Crystal & System & Theory & Remark & Mean zirconium 3d core-level binding-energy shift (initial state) from the average over the amorphous ZrO$_2$ region 3 to 5.5 Å from the metal [eV] & Lowest Zr 3d binding energy shift in the initial-state approximation, relative to the average binding energy in amorphous ZrO$_2$ at 3–5.5 Å from the metal [eV] & Maximum Zr 3d initial-state CLS with respect to the average line position 3–5.5 Å from the metal in a-ZrO$_2$ [eV] \\
\hline
amorphous ZrO$_2$ layer between (001)-oriented TiN electrodes with an additional 5.2 oxygen atoms per square nanometre & model's 7 Zr atoms bonded to eight O in the amorphous ZrO2 in a stack & PBEsol on r²SCAN geometries & atoms' shifts narrowly missed their lab check; one small model of the interface; the shift's zero is unsure by a few tenths of an eV & 0.10 & -0.14 & 0.42 \\